Computed values

CoSi2 in Fm-3m, fluorite, sheared on the (110) plane in the [1-10] direction, all other stresses relaxed to zero
functional: r2SCAN
remark: past the first instability in r2SCAN
shear component of the Cauchy stress at an imposed shear strain of 42%: 26.1 GPa
shear component of the Cauchy stress at an imposed shear strain of 45.5%: 27.8 GPa
shear component of the Cauchy stress at an imposed shear strain of 49%: 28.9 GPa
shear component of the Cauchy stress at an imposed shear strain of 50.5%: 29.0 GPa
shear component of the Cauchy stress at an imposed shear strain of 52.5%: 28.9 GPa
shear component of the Cauchy stress at an imposed shear strain of 56%: 28.0 GPa

TaN in P-6m2, WC-type structure, in shear on (11-20) along [0001], other stresses relaxed
functional: r2SCAN
remark: past the first instability in r2SCAN
shear component of the Cauchy stress at an imposed shear strain of 17.5%: 34.5 GPa
shear component of the Cauchy stress at an imposed shear strain of 21%: 37.0 GPa
shear component of the Cauchy stress at an imposed shear strain of 24.5%: 37.7 GPa
shear component of the Cauchy stress at an imposed shear strain of 28%: 36.5 GPa

Cu in Fm-3m, in shear on (111) along [1-10], other stresses relaxed
functional: RPBE
shear component of the Cauchy stress at an imposed shear strain of 17.5%: 2.01 GPa

MoSi2 in P6_222, C40 phase, pure shear stress on the (11-21) plane in the [1-100] direction
functional: r2SCAN
remark: treated as a metal, though r2SCAN gives it a small gap
shear component of the Cauchy stress at an imposed shear strain of 1.4%: 2.51 GPa
shear component of the Cauchy stress at an imposed shear strain of 3.5%: 6.24 GPa
shear component of the Cauchy stress at an imposed shear strain of 7%: 12.1 GPa
shear component of the Cauchy stress at an imposed shear strain of 10.5%: 17.2 GPa
shear component of the Cauchy stress at an imposed shear strain of 14%: 21.1 GPa
shear component of the Cauchy stress at an imposed shear strain of 17.5%: 23.7 GPa

AlAs in F-43m, (111)[-1-12] shear loading, all other σij = 0
functional: RPBE
shear component of the Cauchy stress at an imposed shear strain of 21%: 8.12 GPa
shear component of the Cauchy stress at an imposed shear strain of 24.5%: 9.27 GPa
shear component of the Cauchy stress at an imposed shear strain of 28%: 9.97 GPa

CoSi in P2_13, B20 structure, relaxed shear on (001) along [100]
functional: r2SCAN
shear component of the Cauchy stress at an imposed shear strain of 1.4%: 1.89 GPa
shear component of the Cauchy stress at an imposed shear strain of 3.5%: 4.71 GPa
shear component of the Cauchy stress at an imposed shear strain of 7%: 9.22 GPa
shear component of the Cauchy stress at an imposed shear strain of 10.5%: 13.3 GPa
shear component of the Cauchy stress at an imposed shear strain of 14%: 16.6 GPa
shear component of the Cauchy stress at an imposed shear strain of 17.5%: 18.7 GPa

Ti5Si3 in P63/mcm, Mn5Si3-type structure, in shear on (01-10) along [2-1-10], other stresses relaxed
functional: RPBE
shear component of the Cauchy stress at an imposed shear strain of 21%: 16.7 GPa
shear component of the Cauchy stress at an imposed shear strain of 24.5%: 18.6 GPa
shear component of the Cauchy stress at an imposed shear strain of 28%: 19.5 GPa
shear component of the Cauchy stress at an imposed shear strain of 29.8%: 19.4 GPa

Ru in Fm-3m, under a constant hydrostatic pressure of 8 GPa, in shear on (111) along [11-2], other stresses relaxed, stress and strain counted from the hydrostatic state
functional: r2SCAN
remark: past the first instability in r2SCAN
shear component of the Cauchy stress at an imposed shear strain of 10.5%: 16.6 GPa
shear component of the Cauchy stress at an imposed shear strain of 14%: 21.1 GPa
shear component of the Cauchy stress at an imposed shear strain of 17.5%: 24.2 GPa
shear component of the Cauchy stress at an imposed shear strain of 21%: 25.4 GPa
shear component of the Cauchy stress at an imposed shear strain of 24.5%: 24.6 GPa